## NaAlS2 in C2/c
HSE06 hybrid DFT results
calculated band gap Eg: 4.52 eV

## CuInSnS4 in I-4
optB88-vdW results
electron effective mass m*: 0.12 m_e

## HfTiNb8 in Cmmm
HSE03 results
DOS near EF (about ±0.2 eV): 1.281 states/eV per atom

## Cr5MoSi2 in P-4m2
BEEF-vdW results
ΔEf: -0.29 eV per atom

## Co3Rh in Pm-3m
HSE06 hybrid DFT results
DOS near EF (about ±0.2 eV): 0.502 states/eV per atom
spin polarization near EF: -66.39 %
stiffness matrix element C11: 242.2 GPa
stiffness matrix element C12: 129.5 GPa
stiffness matrix element C44: -5.48 GPa
maximum local spin moment: 2.195 μB

## Bi2AlO4F in C2/m
r2SCAN meta-GGA results
ΔEf: -1.98 eV per atom

## Ca4P2ClI in R-3m
mBEEF results
calculated min. direct gap: 2.515 eV

## NaPbTeF in P4/nmm, at 6 GPa
r2SCAN meta-GGA results
average volume per atom: 21.9 Å3/atom